Calculated properties

Pd(111) surface carrying 3.8 adsorbed fluorine atoms per nm², with no termination before adsorption, cell area 0.79 nm²; r2SCAN+rVV10 (remark: from a provisional projection; its electronic state is in doubt; r2SCAN+rVV10's magnetism here may be an artefact); ⟨ICOHP⟩ of the F–Pd bonds of an fcc-site F adatom bonded to 3 Pd: -1.18 eV; mean ICOBI bond order of the F–Pd bonds of an fcc-site F adatom bonded to 3 Pd: 0.15